Within r2SCAN, Ba2GeS3 in C2/c is found to have an average nearest-neighbor distance at the 6-coordinate Ba site of 3.157 Å.